Compound & Symmetry & Theory & Enthalpy of formation [eV/atom] \\
\hline
K$_{2}$MgCr$_{2}$O$_{8}$·2H$_{2}$O & P$\bar{1}$ & r²SCAN & -1.87 \\
Yb4Al6PoO12 & I-43m & r²SCAN & -3.13 \\